{"compound": "an interstitial N2 molecule in amorphous InGaZnO4 (cooled at 3 K/ps)", "system": "charge 0, as an N2 molecule, with N bonded to no metal, and N bonded to no metal", "method": "DFT (r2SCAN)", "remark": "a learned potential made the glass", "distance between the two bonded nitrogen atoms [angstrom]": 1.097, "highest local vibrational mode frequency of the defect (harmonic, frozen host) [cm-1]": 2352, "Bader charge averaged over those N atoms [e]": -0.06}